Simulation summary

r2SCAN meta-GGA predicts that Cu2HgGeS3Se (space group Cm) has a V/N of 20.7 A^3/atom.
r2SCAN meta-GGA predicts that an orthorhombic GaO(010) slab (space group Immm) (thickness t = 9.9 Å) has an ionization energy of 5.52 eV.
DFT (PBEsol) predicts that monoclinic Ca2Sn4BiSb3 (space group Pm) has a V/N of 27.3 A^3/atom.
HSE06 hybrid DFT gives a neutral Ba vacancy defect (Vac_Ba) (site 1 of 2) in tetragonal ordered Ba0.75Ca0.25Se (space group P4/mmm) (32-atom simulation cell) (remark: doubtful: the moment doesn't fit the electron count, so bands are partly filled on this k-mesh) a computed maximum gap around the Fermi energy of 2.728 eV, a computed energy separation between the highest filled and lowest empty states of 0.000 eV, a M_tot per cell of 0.757 μB and a maximum site-projected spin moment of 0.155 μB.
MACE-MPA-0+D3(BJ) (machine-learned potential) predicts that rhombohedral HfSeH2 (space group R-3m) has a B0 of 56 GPa.
r2SCAN meta-GGA gives a tetragonal Sc4WRu5(110) slab (space group P4/mmm) (thickness t = 8.9 Å) an E_vac − EF of 4.17 eV.
HSE06 hybrid DFT predicts that the neutral Te self-interstitial (Te_i) in monoclinic Pb7Se4Te3 (space group Cm) (relative to the pure elements, supercell of 42 atoms) has a ΔEf of 2.01 eV.
r2SCAN meta-GGA predicts that neutral In on the La site (In_La) in orthorhombic LaInPo2 (space group Amm2) (24-atom simulation cell) has a computed maximum gap around the Fermi energy of 0.277 eV and a computed energy separation between the highest filled and lowest empty states of 0.000 eV.
DFT (PBEsol) predicts that a monoclinic Mg2PdAu6(010) slab (space group C2/m) (thickness t = 3.9 Å) has a computed E_gap of 0.00 eV.
PBEsol+DMFT predicts that a tetragonal NiHfAs2(100) slab (space group P4/nmm) (thickness t = 5.7 Å) has a max. long-lived d moment (PM state) of 0.096 μB, a maximum instantaneous local moment of a d shell of 1.019 μB and a quasiparticle mass enhancement of 1.166.
r2SCAN meta-GGA predicts that MnAl (space group Pm-3m) has an average DOS within approximately ±0.4 eV of the Fermi level of 0.594 states/eV per atom, a spin polarization P close to the Fermi level of -15.71 % and a maximum site-projected spin moment of 2.908 μB. When MnAl (τ, P4/mmm) is measured, the ordered moment is 1.94 μB (for Mn).
r2SCAN meta-GGA gives the (001) surface of MgZrN2 (space group Pnma) (11.1 Å film) a computed E_gap of 1.97 eV.